{"compound": "SnSb2Te4", "space_group": "R-3m", "system": "Na substituting for Sn, 1 in 4", "method": "r2SCAN+rVV10", "lattice constant a [Å]": 4.314, "lattice constant c [Å]": 41.65, "mean distance from the doped site to its 6 nearest neighbours [Å]": 3.118, "change in volume per atom [%]": -1.868}
{"compound": "Na4Ag2SbBi", "space_group": "Amm2", "method": "r²SCAN", "lattice constant a [Å]": 5.766, "lattice constant b [Å]": 9.313, "lattice constant c [Å]": 7.987}
{"compound": "(110)-oriented SnS2 surface", "space_group": "I-42d", "system": "10.1 Å slab", "method": "MS0", "surface energy [J/m²]": 0.60}
{"compound": "FeCo2PdN", "space_group": "P2/m", "system": "S substituting for N, 1 in 6", "method": "PBEsol+DMFT", "largest lasting moment of a d shell in the paramagnet [μB]": 2.365, "largest instantaneous moment of a d shell [μB]": 2.669}